Calculations on Pd15Ga4Bi (space group P4/mmm) with DFT (r2SCAN) yield a number of electrons in occupied 6s states per Bi atom of 1.7, an occupied Bi 6s band center relative to the Fermi level of -11.20 eV, a number of electrons in occupied 6p states per Bi atom of 2.9 and an occupied Bi 6p band center relative to the Fermi level of -4.66 eV.